Calculated properties

Compound  Space group  Theory  Bulk modulus [GPa]
PtS-type PtO  -  r²SCAN  212
tetragonal Mo<sub>3</sub>Nb<sub>2</sub>Ta  P4/mmm, No. 123  PET-MAD-S 1.6 (machine-learned potential)  161
orthorhombic LiSi<sub>2</sub>As<sub>3</sub>  Imm2, No. 44  PBEsol  54
tetragonal PbNb<sub>2</sub>  I4/mmm, No. 139  LDA  162
tetragonal CuCoHfSi<sub>2</sub>  I-4m2, No. 119  MACE-MPA-0 (machine-learned potential)  162
trigonal PtSn<sub>2</sub>Hf<sub>2</sub>S<sub>10</sub>  P-3m1, No. 164  rVV10  41
GdLaON  P2/m  PBEsol  147
monoclinic TaZr<sub>3</sub>Si<sub>4</sub>  Pm, No. 6  MACE-MPA-0 (machine-learned potential)  164
tetragonal AgCaSr<sub>2</sub>  P4mm, No. 99  SevenNet-0 (machine-learned potential)  20
hexagonal ordered Ba<sub>0.75</sub>Sr<sub>0.25</sub>GaSi  P-6m2, No. 187  PET-OMAD-S (machine-learned potential)  50
tetragonal Na<sub>2</sub>SbO<sub>3</sub>F  I4mm, No. 107  PBEsol+D3  84
orthorhombic ZrNbCN  Pmm2, No. 25  PBEsol  286